{"compound": "ordered In0.5Al0.5S", "space_group": "C2", "system": "(100)-oriented surface, 10.0 Å thin film", "method": "r²SCAN", "conduction band minimum below the vacuum level [eV]": 3.16}
{"compound": "Al2Cs2P2S", "space_group": "C2/m", "system": "(110)-oriented surface, 11.2 Å thin film", "method": "HSE", "conduction band minimum below the vacuum level [eV]": 0.91}